Calculated properties

With HSE06, we obtain for Sr2Ca2Pb2P2BiSb (Cm) a D_calc of 5.392 g/cm3, an average nearest-neighbor distance ⟨dNN⟩ of 2.913 Å, a cell length a of 17.15 Å, a cell length b of 4.511 Å, a lattice constant c of 8.459 Å and a conventional unit cell angle β of 90.05 degrees.

With r²SCAN, we obtain for InGa2AsNSb (P1, triclinic) a D_calc of 5.990 g/cm3, an average nearest-neighbor distance ⟨dNN⟩ of 2.201 Å, a cell length a of 6.778 Å, a cell length b of 6.785 Å, a lattice constant c of 6.820 Å and an average distance d_avg from As to the 4 nearest atoms of 2.552 Å.

With r²SCAN, we obtain for CoPdNi2In (P3m1, trigonal) a D_calc of 9.042 g/cm3, an average nearest-neighbor distance ⟨dNN⟩ of 2.441 Å, a cell length a of 3.986 Å, a lattice constant c of 5.306 Å and an average nearest-neighbor distance at the 11-coordinate Ni site of 2.568 Å.

Calculations on Cu3O (P-31m, trigonal) with r²SCAN yield a D_calc of 8.008 g/cm3, an average nearest-neighbor distance ⟨dNN⟩ of 2.057 Å, a cell length a of 4.729 Å, a lattice constant c of 4.424 Å and an average distance d_avg from Cu to the 2 nearest atoms of 2.057 Å.

With r²SCAN, we obtain for AlPOS3 (P1, triclinic) a D_calc of 2.244 g/cm3, an average nearest-neighbor distance ⟨dNN⟩ of 1.830 Å, a cell length a of 5.263 Å, a cell length b of 5.605 Å, a lattice constant c of 5.685 Å and an average first-shell bond length around the Al site of 1.768 Å.

Calculations on Sc2BiSbO8 (Immm, orthorhombic) with r²SCAN yield a D_calc of 6.148 g/cm3, an average nearest-neighbor distance ⟨dNN⟩ of 2.020 Å, a cell length a of 6.427 Å, a cell length b of 6.662 Å, a lattice constant c of 6.923 Å and an average nearest-neighbor distance at the 6-coordinate Sc site of 2.104 Å.

Calculations on MgNbNi2 (P4/mmm, tetragonal) with r²SCAN yield a D_calc of 7.024 g/cm3, an average nearest-neighbor distance ⟨dNN⟩ of 2.645 Å, a cell length a of 2.814 Å, a lattice constant c of 7.004 Å and an average nearest-neighbor distance at the 12-coordinate Ni site of 2.705 Å.

With r²SCAN, we obtain for Li2MgZnAs2 (P-4m2, tetragonal) a D_calc of 3.780 g/cm3, an average nearest-neighbor distance ⟨dNN⟩ of 2.595 Å, a cell length a of 4.109 Å, a lattice constant c of 6.594 Å and an average nearest-neighbor distance at the 13-coordinate Li site of 3.150 Å.

With r²SCAN, we obtain for Ir2CoCuAl4 (C222) a D_calc of 9.617 g/cm3, an average nearest-neighbor distance ⟨dNN⟩ of 2.541 Å, a cell length a of 5.098 Å, a cell length b of 8.069 Å, a lattice constant c of 5.161 Å and an average nearest-neighbor distance at the 8-coordinate Co site of 2.555 Å.

With r²SCAN, we obtain for BaTiMnBi2O (Pmmm, orthorhombic) (remark: doubtful) a D_calc of 7.679 g/cm3, an average nearest-neighbor distance ⟨dNN⟩ of 2.588 Å, a cell length a of 3.953 Å, a lattice constant c of 8.267 Å and an average nearest-neighbor distance at the 4-coordinate Bi site of 2.948 Å.

Calculations on NaCl-type TlI with r²SCAN yield a D_calc of 6.276 g/cm3, an average nearest-neighbor distance ⟨dNN⟩ of 3.526 Å, a cell length a of 7.052 Å and an average nearest-neighbor distance at the 6-coordinate I site of 3.526 Å. In experiments on TlI (yellow rhombic, Cmcm), the density is 7.1 g/cm³.

Calculations on fcc Ir (Fm-3m, cubic) (+1.6% uniaxial deformation along [110]) with r²SCAN yield a D_calc of 22.28 g/cm3, an average nearest-neighbor distance ⟨dNN⟩ of 2.715 Å, a shortest Ir–neighbor distance in the first coordination shell of 2.715 Å, a longest Ir–X distance (X = first-shell neighbor) of 2.762 Å and a mean lateral strain ε_lat of -0.365 %. As measured, unstrained Ir (fcc, Fm-3m) has a density of 22.4 g/cm³ (293 K).

With r²SCAN, we obtain for c-BAs (+1% uniaxial deformation along [001]) a D_calc of 5.160 g/cm3, an average nearest-neighbor distance ⟨dNN⟩ of 2.077 Å, a shortest B–neighbor distance in the first coordination shell of 2.077 Å, a longest B–X distance (X = first-shell neighbor) of 2.077 Å and a mean lateral strain ε_lat of -0.183 %. As measured, unstrained BAs (F-43m) has a density of 5.22 g/cm³.

With r²SCAN, we obtain for Mo (Pm-3n, cubic) a D_calc of 10.03 g/cm3, an average nearest-neighbor distance ⟨dNN⟩ of 2.588 Å, a cell length a of 5.028 Å and an average first-shell bond length around the Mo site of 2.897 Å. As measured, Mo (bcc, Im-3m) has a density of 10.2 g/cm³ (298 K).

Calculations on TaCu2In (Fm-3m, cubic) (biaxial ε∥ = +1%, (110) plane) with r²SCAN yield a D_calc of 11.39 g/cm3, an average nearest-neighbor distance ⟨dNN⟩ of 2.696 Å, a shortest Cu–neighbor distance in the first coordination shell of 2.696 Å, a longest Cu–X distance (X = first-shell neighbor) of 2.735 Å and an out-of-plane strain ε⊥ for the (110) orientation of -0.989 %.

With r²SCAN, we obtain for SrZn2SiAs (I4mm) a D_calc of 5.258 g/cm3, an average nearest-neighbor distance ⟨dNN⟩ of 2.663 Å, a cell length a of 4.219 Å, a lattice constant c of 11.40 Å and an average nearest-neighbor distance at the 4-coordinate Zn site of 2.577 Å.